Relaxed structures from a DFT study of an O vacancy near the interface of Al2O3 on In-terminated InP(001)

They can include metastable forms and reference structures, such as a clean host or a free molecule. Learned potentials proposed many of the starting structures, and made any amorphous part.

A periodic cell (Al116H4In112O195P96), relaxed in HSE06:
523
Lattice="11.8136 11.8136 0 -11.8136 11.8136 0 0.3338 0.4991 31.6408" pbc="T T T"
In -5.362 5.702 0.023
In -5.371 17.522 0.013
O -3.938 10.802 0.113
O 7.864 10.811 0.092
In -11.303 11.936 0.095
In 0.524 11.943 0.069
In -2.818 14.872 0.146
In -2.829 3.064 0.174
In 2.739 3.325 0.244
In -0.319 6.309 0.176
In 2.762 15.137 0.23
In -0.312 18.123 0.183
In -5.729 11.833 0.449
In 6.073 11.846 0.411
In -2.881 9.216 0.912
In 8.92 9.221 0.891
In -8.87 9.094 1.005
In 2.945 9.097 0.982
P 4.516 4.754 1.561
P 4.522 16.569 1.567
P -1.526 4.66 1.71
P -4.391 13.593 1.699
P 7.409 13.584 1.704
P -1.523 16.467 1.698
P 1.536 1.72 1.833
P 1.364 7.43 1.842
P -4.493 7.484 1.782
P 7.317 7.485 1.773
P 1.547 13.535 1.814
P -1.171 10.777 1.856
P 10.624 10.772 1.868
P 1.363 19.24 1.857
P 4.553 10.646 2.032
P -7.266 10.646 2.057
In -5.91 15.091 3.143
In 0.006 3.211 3.198
In 3.063 6.09 3.219
In -2.84 12.13 3.2
In 8.961 12.127 3.214
In 0.016 15.023 3.18
In 5.9 15.089 3.15
In 3.067 17.9 3.225
In -2.963 6.103 3.268
In 0.051 9.125 3.314
In -2.96 17.916 3.256
In 0.043 20.937 3.324
In -5.832 8.999 3.369
In 5.979 9.004 3.361
In -8.839 12.16 3.393
In 2.98 12.157 3.373
P 1.538 4.649 4.689
P -4.438 4.657 4.741
P -1.455 7.608 4.713
P -4.315 10.592 4.679
P 7.488 10.589 4.691
P -7.279 13.615 4.746
P -1.448 13.611 4.737
P 4.528 13.61 4.743
P -4.436 16.472 4.734
P 1.538 16.457 4.684
P -1.46 19.415 4.72
P -1.457 1.795 4.753
P -7.395 7.607 4.783
P 4.417 7.609 4.777
P -10.271 10.583 4.796
P 1.55 10.585 4.782
In 0.024 0.28 6.197
In -2.938 3.23 6.233
In 3.002 3.22 6.214
In -5.872 6.151 6.226
In 0.067 6.159 6.166
In 5.942 6.152 6.218
In -2.891 9.118 6.195
In 8.919 9.113 6.203
In -5.813 12.065 6.167
In 0.029 12.095 6.176
In 5.988 12.067 6.174
In -2.93 15.041 6.219
In 2.996 15.028 6.212
In 0.07 17.962 6.166
In -8.812 9.125 6.27
In 2.997 9.128 6.264
P 1.519 1.745 7.677
P -1.431 4.718 7.669
P 4.464 4.695 7.695
P 1.494 7.649 7.69
P -4.391 7.662 7.667
P 7.416 7.656 7.672
P -7.307 10.621 7.679
P -1.431 10.612 7.659
P 4.489 10.626 7.683
P 10.375 10.606 7.677
P -4.378 13.542 7.69
P 1.509 13.554 7.67
P 7.415 13.551 7.699
P -1.428 16.518 7.667
P 4.455 16.506 7.693
P 1.503 19.449 7.69
In 0.041 3.236 9.142
In -2.901 6.203 9.143
In 2.989 6.181 9.146
In -8.807 12.089 9.147
In -5.855 15.036 9.149
In 0.036 15.032 9.148
In -2.9 18.003 9.137
In -5.854 9.135 9.161
In 0.019 9.148 9.152
In 5.944 9.133 9.153
In -2.885 12.079 9.157
In 2.982 12.089 9.153
In 8.904 12.08 9.159
In 5.933 15.041 9.163
In 2.99 17.984 9.16
In 0.029 20.942 9.152
P -1.432 1.762 10.618
P -4.398 4.738 10.609
P 1.499 4.735 10.621
P -7.33 7.637 10.621
P 4.465 7.644 10.62
P -1.446 7.68 10.643
P -10.314 10.625 10.611
P -4.36 10.603 10.625
P 1.475 10.637 10.633
P 7.412 10.613 10.622
P -7.337 13.576 10.623
P -1.423 13.559 10.646
P 4.428 13.591 10.631
P -4.376 16.528 10.613
P 1.489 16.532 10.624
P -1.437 19.466 10.634
In 2.935 9.106 12.045
In 2.954 20.912 12.038
In 0.036 0.293 12.111
In -2.909 3.267 12.059
In 2.994 3.266 12.063
In -5.849 6.194 12.139
In 0.048 6.223 12.115
In 5.966 6.187 12.102
In -2.931 9.126 12.142
In 8.881 9.125 12.085
In -5.802 12.13 12.067
In 5.934 12.119 12.065
In -2.886 15.074 12.094
In 2.952 15.075 12.108
In 0.032 17.992 12.131
In 0.03 12.105 12.177
P -7.311 10.574 13.402
P 4.405 10.607 13.445
P 1.508 1.834 13.547
P 10.323 10.631 13.543
P 7.392 13.649 13.506
P 4.485 4.698 13.569
P -1.457 4.756 13.557
P 7.449 7.638 13.588
P 1.518 7.678 13.632
P -1.477 10.599 13.63
P -4.363 13.631 13.569
P 1.463 13.674 13.639
P -1.444 16.53 13.626
P 4.448 16.535 13.588
P 1.491 19.499 13.585
P -4.372 7.643 13.67
In -8.71 12.111 14.805
In 5.92 9.199 14.899
In 3.014 12.124 14.925
In 0.029 3.336 15.037
In -5.895 9.221 15.003
In 8.823 12.138 14.959
In 2.961 18.005 15.041
In -0.115 20.896 15.044
In 3.029 6.163 15.054
In -0.051 9.074 15.123
In -2.928 12.149 15.069
In 5.888 15.022 15.059
In -5.856 15.069 15.085
In -2.873 6.144 15.166
In -0.034 15.113 15.219
In -2.866 18.016 15.15
P -10.33 10.769 16.183
P 1.402 10.777 16.391
P 7.192 10.808 16.379
P -7.165 13.321 16.42
P 10.274 13.666 16.412
P 4.64 7.617 16.459
P -4.561 10.801 16.483
P 4.643 13.307 16.473
P 4.477 19.498 16.515
P 1.569 4.721 16.573
P -4.373 16.475 16.642
P 7.378 16.456 16.606
P -1.314 7.484 16.738
P -1.457 13.523 16.665
P 1.558 16.616 16.658
P -1.335 19.363 16.673
In 2.982 9.149 17.432
In 8.722 9.137 17.425
In -3.03 9.121 17.529
In -8.807 14.72 17.633
In 2.998 14.748 17.623
In 2.819 21.001 17.595
In 0.228 0.61 17.655
In -5.576 6.469 17.932
In 6.383 6.516 18.041
In 8.788 14.866 18.104
In 0.262 12.283 18.16
In -3.043 14.829 18.191
O 1.516 7.971 18.363
In 0.547 6.159 18.484
In 6.124 12.071 18.486
In -5.821 12.174 18.459
O 1.105 20.108 18.465
O -4.552 8.105 18.576
O 1.427 1.975 18.705
O 7.384 8.139 18.736
O 1.479 13.835 18.79
In 1.059 18.042 18.776
O 8.626 10.336 19.126
O 7.808 13.245 19.105
O -0.361 22.948 19.115
O -4.108 13.219 19.169
O -7.472 15.061 19.175
O 4.268 15.246 19.175
H -2.191 4.032 19.254
O 2.776 10.115 19.324
O -9.323 10.243 19.439
O -3.224 10.207 19.365
H -2.316 15.833 19.387
Al 0.726 21.545 19.46
O 3.257 5.92 19.692
O 4.348 12.504 19.722
O 3.095 17.929 19.731
Al 1.362 9.02 19.751
O -6.264 10.192 19.802
O -7.528 12.451 19.774
O 0.629 4.505 19.9
Al -4.732 9.274 19.906
O 5.766 10.318 19.924
O 5.844 17.73 19.924
Al 4.494 4.757 19.995
O -0.347 9.339 20.023
O 0.703 16.345 20.023
O -5.848 17.565 19.958
Al 7.342 9.361 20.127
O -0.351 11.792 20.073
Al 4.378 16.735 20.056
Al 1.082 2.824 20.206
Al 9.943 10.665 20.244
Al -1.739 10.615 20.327
Al 4.051 10.853 20.345
Al 1.093 14.659 20.286
Al -7.895 10.82 20.366
O -0.097 6.887 20.602
O -0.611 21.205 20.593
Al 4.356 14.07 20.698
Al -7.519 13.973 20.788
O 0.19 18.701 20.825
Al 7.984 13.286 20.897
O -0.384 2.31 21.03
Al -3.924 13.189 20.982
O -0.461 14.263 21.043
O 2.247 8.305 21.116
O 6.234 14.044 21.055
O 2.523 2.841 21.245
Al 2.998 6.753 21.167
O 9.709 12.226 21.222
O -5.652 13.931 21.17
O 2.566 14.689 21.277
Al 2.91 18.814 21.267
Al 0.398 5.429 21.371
O 7.026 8.079 21.44
O -4.703 8.207 21.371
O -2.351 12.219 21.35
Al 6.091 6.603 21.539
Al -5.692 6.71 21.525
Al -0.84 8.297 21.487
O 8.745 9.841 21.473
Al 0.466 17.164 21.55
O -2.256 9.472 21.58
O 8.553 14.861 21.64
O -7.157 15.77 21.597
O 4.686 15.837 21.579
O -3.36 14.822 21.737
Al -0.511 12.581 21.802
Al -0.55 19.954 21.77
O -8.634 10.546 22.026
O 3.172 10.641 21.993
Al -1.56 3.222 22.084
O 2.03 5.579 22.145
O 7.35 12.051 22.066
Al 6.626 15.491 22.093
O 4.478 18.622 22.15
O 4.443 6.805 22.16
O -4.571 11.914 22.171
Al 11.282 12.684 22.195
Al -1.635 15.052 22.167
Al -5.196 15.415 22.162
O 4.28 12.969 22.296
O 2.123 17.419 22.252
O -0.911 4.826 22.4
O -7.627 12.853 22.4
O -1.007 16.711 22.444
O 1.188 12.684 22.537
O 6.887 17.236 22.503
Al 2.309 20.853 22.509
Al 3.007 4.025 22.594
O -1.965 7.33 22.611
Al 2.143 9.24 22.64
Al 3.049 15.841 22.635
O -4.989 17.173 22.579
O -1.958 19.332 22.648
Al -3.363 8.514 22.654
Al 8.305 8.55 22.684
O 0.321 9.01 22.691
O -10.605 12.62 22.696
Al -5.942 12.812 22.85
Al 5.951 12.889 22.751
Al 8.878 11.326 22.888
Al 2.837 12.154 22.95
O 0.525 20.726 22.939
Al -2.915 11.486 23.023
O 10.813 11.253 23.185
O -1.012 11.421 23.202
Al -9.011 11.934 23.163
O -0.92 2.204 23.424
O -0.909 14.083 23.465
O 6.525 14.457 23.522
Al -1.604 5.977 23.642
O -5.406 14.421 23.609
Al -1.672 17.892 23.706
O 1.569 3.678 23.797
O 2.858 8.068 23.792
O -3.299 9.928 23.835
O 1.531 15.501 23.759
O 4.084 4.688 23.898
O 8.514 9.903 23.91
Al 0.965 13.812 23.948
O 4.135 16.484 23.907
O 3.009 19.943 23.886
Al 3.771 6.513 23.987
O -4.233 7.658 24.006
Al -0.079 10.182 23.975
Al 3.793 18.31 23.976
Al 1.162 1.982 24.084
O 8.836 12.769 24.107
O -4.234 19.453 24.066
Al 0.074 22.029 24.081
Al -4.623 5.968 24.226
O 1.744 10.289 24.244
O -3.051 12.878 24.181
Al -4.697 17.786 24.267
O -2.924 5.146 24.421
O 1.89 22.278 24.353
O 6.135 12.203 24.512
O 2.756 13.045 24.505
O -2.966 16.996 24.458
O -0.144 6.312 24.604
O -5.723 12.185 24.63
O -9.021 13.042 24.621
O -0.136 18.161 24.582
Al 7.355 13.468 24.709
Al -4.555 13.497 24.824
Al 1.138 5.072 24.887
O 5.277 6.808 24.86
Al 1.132 16.887 24.864
O 5.298 18.573 24.879
Al -1.592 13.43 25.123
Al 10.215 13.399 25.133
Al -3.663 8.918 25.276
Al 2.361 8.934 25.253
Al 8.16 8.898 25.318
Al 2.461 20.839 25.287
O 0.204 1.38 25.426
O 2.568 5.924 25.4
O -0.856 9.532 25.415
O 0.199 13.204 25.411
Al -6.839 16.307 25.407
Al 5.014 16.37 25.423
O -5.103 16.525 25.44
O 6.758 16.532 25.413
O 2.579 17.714 25.379
O -0.79 21.37 25.462
O -5.471 9.521 25.59
O 6.334 9.546 25.594
O -2.343 19.364 25.725
O -2.405 7.551 25.754
Al -3.338 4.092 25.887
Al -0.488 7.733 25.877
Al -3.362 15.921 25.912
Al -0.42 19.574 25.882
O -1.626 3.296 25.964
Al 5.379 8.145 26.049
Al 6.048 11.237 26.012
Al 3.652 13.213 26.036
O -1.659 15.116 25.99
Al -6.414 8.111 26.052
Al -5.754 11.189 26.107
Al -8.129 13.177 26.145
O 4.575 14.773 26.147
O 7.842 14.239 26.156
O -7.232 14.739 26.178
O -4.034 14.281 26.251
O 1.209 8.28 26.386
O 3.697 8.719 26.362
O 0.992 16.08 26.45
O 1.279 20.129 26.369
O 3.756 20.549 26.429
O 1.011 4.247 26.467
O 9.703 12.243 26.515
O -2.12 12.26 26.517
O 4.544 11.823 26.694
O -7.266 11.771 26.798
O -3.251 9.696 26.884
O 8.585 9.668 26.91
Al -1.575 10.494 26.885
Al 10.254 10.487 26.91
Al 0.717 0.962 27.033
O 4.462 5.295 27.02
Al 0.716 12.765 26.994
O 4.469 17.129 27.036
Al 2.585 16.878 27.134
Al 2.587 5.062 27.163
O -0.749 6.51 27.206
Al -2.515 6.617 27.241
O 6.538 7.434 27.243
O 0.223 11.151 27.24
Al -0.437 15.384 27.247
Al -2.471 18.443 27.228
O -0.707 18.356 27.208
Al -0.442 3.579 27.254
O -5.28 7.426 27.272
O 2.357 13.234 27.283
O 0.229 22.978 27.28
O -3.191 5.016 27.433
O -4.901 12.065 27.439
O 6.9 12.061 27.384
O -9.456 13.23 27.351
O -3.185 16.859 27.438
Al -3.419 13.094 27.614
Al 8.386 13.072 27.58
Al 2.572 8.06 27.748
Al 2.597 19.88 27.767
Al -7.027 15.441 27.922
Al 4.773 15.444 27.906
O -0.297 13.789 28.048
O -0.317 1.984 28.06
O 1.901 6.403 28.122
O 1.913 18.221 28.106
Al 5.531 6.31 28.264
Al -4.171 8.84 28.251
Al 7.648 8.826 28.262
Al 5.523 18.126 28.3
O 3.047 3.776 28.394
O -1.022 9.414 28.42
O 3.03 15.583 28.361
O -1.005 21.226 28.443
O 4.136 7.526 28.538
Al 5.362 12.159 28.508
Al 0.247 6.12 28.57
O -5.733 9.667 28.639
O 6.094 9.657 28.644
Al -6.448 12.15 28.567
O 4.853 13.872 28.631
O -5.675 16.431 28.648
Al 0.269 17.928 28.576
O 4.129 19.328 28.599
O -2.986 7.456 28.66
O -6.954 13.87 28.65
O 8.494 14.472 28.714
O 6.125 16.426 28.66
O -2.969 19.265 28.652
O -0.165 4.418 28.83
Al 0.39 10.35 28.773
O -3.277 14.497 28.759
O -0.155 16.227 28.822
Al 0.398 22.171 28.808
O 1.978 9.502 28.851
Al 3.035 13.711 28.917
Al -3.945 16.074 28.914
Al 7.851 16.052 28.91
O 1.989 21.327 28.874
O 9.182 12.119 29.049
Al -8.772 13.727 28.98
O -2.621 12.136 29.07
O 3.666 11.915 29.29
O -8.144 11.941 29.372
Al -1.156 13.023 29.428
Al 10.634 13.02 29.437
Al -6.649 8.543 29.588
Al 5.158 8.534 29.567
Al -1.819 8.39 29.675
O -3.345 9.534 29.747
Al -1.808 20.193 29.681
O -0.353 7.102 29.819
O 8.473 9.518 29.762
O -0.346 18.901 29.827
O 6.098 7.072 29.934
O -0.028 11.694 29.903
O -0.045 23.517 29.929
O -5.701 7.083 29.957
Al -8.801 10.491 29.985
Al 3.011 10.485 29.951
Al -3.79 11.193 29.996
Al 8.008 11.18 29.977
O -5.385 12.018 30.044
O 6.42 12.018 30.004
O 1.725 13.939 30.134
O 1.701 2.138 30.164
Al 0.538 3.483 30.192
Al 0.568 15.291 30.174
O -3.712 4.811 30.624
O -3.708 16.645 30.627
O -0.947 2.49 30.728
O -7.645 9.372 30.731
O 4.153 9.354 30.704
O -0.912 14.296 30.726
H -7.579 14.842 30.859
H 4.275 14.855 30.858
O 1.256 4.728 31.21
O 1.282 16.535 31.194
O -1.454 8.437 31.428
O -9.713 10.827 31.442
O 2.123 10.843 31.417
O -1.442 20.25 31.433
